Q: What does PBE give for Na₂LiF₃ (P3̄m1) (-2% biaxial strain in the (0001) plane)?
A: The lowest optical phonon at the zone centre (negative if imaginary) is 128.3 cm⁻¹.

Task: estimate the PBEsol result for CdZnO2 (P-4m2) (-2.4% biaxial strain in the (001) plane).
Answer: lowest optical phonon at the zone centre (negative if imaginary) 85.61 cm⁻¹

Q: What does PBEsol give for gallium arsenide (+1% uniaxial strain along [111])?
A: The lowest optical phonon at the zone centre (negative if imaginary) is 258.9 cm⁻¹.

Task: estimate the PET-OMat-S (machine-learned potential) result for Co₆IrNi (P6̄m2).
Answer: lowest optical phonon at the zone centre (negative if imaginary) 106.8 cm⁻¹

Task: estimate the PBE result for CuAu-ordered InGaP2 (P-4m2).
Answer: lowest optical phonon at the zone centre (negative if imaginary) 79.85 cm⁻¹

Q: What does PET-MAD-S 1.6+D3(BJ) (machine-learned potential) give for CdZnAsI (R3m)?
A: The lowest optical phonon at the zone centre (negative if imaginary) is 42.61 cm⁻¹.

Q: What does MACE-MPA-0 (machine-learned potential) give for LaGeAlTiO₆ (F4̄3m)?
A: The lowest optical phonon at the zone centre (negative if imaginary) is -205.6 cm⁻¹.

Q: What does MACE-MPA-0 (machine-learned potential) give for Li₂SbNbO₆ (R3̄) (-0.75% uniaxial strain along [0001])?
A: The lowest optical phonon at the zone centre (negative if imaginary) is 136.2 cm⁻¹.

Q: What does GFN1-xTB (tight binding) give for ordered Ge₀.₃₇₅Si₀.₆₂₅ (Amm2) (-1.6% uniaxial strain along [010])?
A: The lowest optical phonon at the zone centre (negative if imaginary) is 63.80 cm⁻¹.

Q: What does MACE-MPA-0 (machine-learned potential) give for Y₆MoO₁₂ (R3̄)?
A: The lowest optical phonon at the zone centre (negative if imaginary) is 98.12 cm⁻¹.

Task: estimate the PET-OMat-S (machine-learned potential) result for iron(II) selenide (P6₃/mmc) (on the lattice of MnSe).
Answer: lowest optical phonon at the zone centre (negative if imaginary) 49.27 cm⁻¹

Q: What does PBE give for ordered W₀.₅Mo₀.₅ (Cmme) (-1% biaxial strain in the (010) plane)?
A: The lowest optical phonon at the zone centre (negative if imaginary) is 107.2 cm⁻¹.

Q: What does PBEsol give for ScCuS₂ (P3m1) (-2.4% uniaxial strain along [0001])?
A: The lowest optical phonon at the zone centre (negative if imaginary) is 111.0 cm⁻¹, the mean electronic relative permittivity is 11.04 and the long-wavelength refractive index (mean over directions) is 3.322.

Task: estimate the r²SCAN result for a two-dimensional crystal of MgH₂O₂.
Answer: lowest optical phonon at the zone centre (negative if imaginary) 283.7 cm⁻¹

Task: estimate the Stillinger-Weber (force field) result for ordered Cd₀.₂₅Hg₀.₇₅Te (P4̄m2) (+3% shear strain between [100] and [001]).
Answer: lowest optical phonon at the zone centre (negative if imaginary) 37.12 cm⁻¹

Task: estimate the PET-OMat-S (machine-learned potential) result for ordered Sc₀.₅In₀.₂₅Al₀.₂₅N (P3m1).
Answer: lowest optical phonon at the zone centre (negative if imaginary) 84.66 cm⁻¹